Compound & System & Theory & Remark & Initial-state contribution to the Zr 3d core-level shift relative to the mean line position inside defect-free amorphous Hf$_{0.5}$Zr$_{0.5}$O$_2$ [eV] & Screening contribution to the Zr 3d binding-energy shift with respect to the average inside the a-Hf$_{0.5}$Zr$_{0.5}$O$_2$ without the defect [eV] \\
\hline
amorphous SiO$_2$ with an amorphous Hf$_{0.5}$Zr$_{0.5}$O$_2$ overlayer & Zr atom (bonded to 1 H at 1.94 Å and 6 O at 2.13 to 2.67 Å; bonded to the added H; 5.5 Å into the amorphous Hf0.5Zr0.5O2 from the interface) at interstitial H (charge -2; spin moment 1 μB; 4.5 Å into the amorphous Hf0.5Zr0.5O2 from the interface) in a stack & PBEsol ΔSCF on HSE06 geometries & atoms' shifts narrowly missed their lab check; one small model of the interface; includes a wider rearrangement of the stack & -0.41 & -0.69 \\